Y3PSbAs (space group C2/m) by r2SCAN meta-GGA -> energy of formation -1.7 eV/atom
La3Ir (space group Pnma) by HSE06 hybrid DFT (remark: doubtful: it includes the strain energy of another functional's geometry) -> energy of formation -0.5 eV/atom